{"formula": "monoclinic Ga2 S2 Se2 Zn1", "sg": "C2, #5", "xc": "r2SCAN", "principal EFG component V_zz at the Zn site [×10²¹ V/m²]": -1.18, "EFG asymmetry (Zn)": 0.42, "magnitude of the Zn quadrupole coupling constant [MHz]": 3.49, "highest-frequency Zn NQR line [MHz]": 1.01, "principal EFG component V_zz at the Se site [×10²¹ V/m²]": -19.7, "EFG asymmetry (Se)": 0.56}
{"formula": "rhombohedral Cs2 I6 O18 Pt1", "sg": "R3̄, #148", "xc": "r2SCAN", "principal EFG component V_zz at the Cs site [×10²¹ V/m²]": 5.14, "EFG asymmetry (Cs)": 0.00, "magnitude of the Cs quadrupole coupling constant [MHz]": 0.426, "highest-frequency Cs NQR line [MHz]": 0.091, "principal EFG component V_zz at the I site [×10²¹ V/m²]": -53.8, "EFG asymmetry (I)": 0.32}
{"formula": "cubic Ag1 In5 Te8", "sg": "F4̄3m, #216", "xc": "r2SCAN+rVV10", "principal EFG component V_zz at the Ag site [×10²¹ V/m²]": 0.00}
{"formula": "YAuOTe", "sg": "P4/nmm", "xc": "r2SCAN", "principal EFG component V_zz at the Te site [×10²¹ V/m²]": 42.9, "EFG asymmetry (Te)": 0.00}